Calculated properties

Q: What does r2SCAN give for Ag2Zn4Ga (space group C2/m)?
A: The quadrupole coupling size (Ga) is 15.5 MHz and the highest NQR line (Ga) is 8.89 MHz.

Q: What does r2SCAN give for ZrNbNi (space group P21/m)?
A: The states at the Fermi level per eV per atom of its element (Zr 4d) is 0.59, the states at the Fermi level per eV per atom of its element (Nb 4d) is 0.52 and the states at the Fermi level per eV per atom of its element (Ni 3d) is 0.31.

Q: What does r2SCAN give for Al4SnO7 (space group Pmn21)?
A: The bulk modulus is 53 GPa.

Task: estimate the r2SCAN result for Ti2Pd2SnGe (space group Pm).
Answer: mean Bader basin volume (Ti) 11.2 Å³, mean Bader basin volume (Pd) 22.1 Å³, mean Bader basin volume (Sn) 23.4 Å³ and mean Bader basin volume (Ge) 20.4 Å³

Task: estimate the r2SCAN result for Ba4Tc3O10 (space group I4/mmm).
Answer: mean Bader basin volume (Ba) 21.7 Å³, mean Bader basin volume (Tc) 10.3 Å³ and mean Bader basin volume (O) 12.2 Å³

Q: What does r2SCAN give for Hf2ZnAl2 (space group C2/m)?
A: The mean interband ε2 from 800 to 2500 nm is 31.

Q: What does r2SCAN give for Er5Tl3 (space group I4/mcm)?
A: The resistivity times mean free path along worst axis is 83.8 ×10⁻¹⁶ Ω m².

Q: What does r2SCAN give for Y3Ni8Pt (space group R3m)?
A: The energy of formation is -0.4 eV/atom.

Q: What does r2SCAN give for Hf2Ti4Ge3N3 (space group C2/c)?
A: The nearest neighbours (Ti–N) is 2.12 Å, the nearest neighbours (Hf–N) is 2.21 Å and the nearest neighbours (Ti–Ge) is 2.70 Å.

Q: What does r2SCAN+rVV10 give for Rb3Mg2HgCl9 (space group P-3m1)?
A: The electron mass (in the ab plane) is 0.38 m_e and the electron mass (along c) is 0.51 m_e.

Q: What does HSE06 give for TlAgCa2Br6 (space group R3)?
A: The calculated least direct gap is 4.47 eV, the calculated band gap with spin-orbit coupling is 4.20 eV and the calculated least direct gap with spin-orbit coupling is 4.31 eV.

Task: estimate the HSE06 result for K4MnMo3O12 (space group P-1).
Answer: sizes of the largest moments within atomic spheres (Mn) 4.12 μB